DFT results

Hg2BeSSe2 in P3m1
functional: GGA-PBEsol
energy of formation: -0.3 eV per atom

hexagonal AlC4RuTi6 in No. 187
functional: LAK
theoretical band gap: 0.0 eV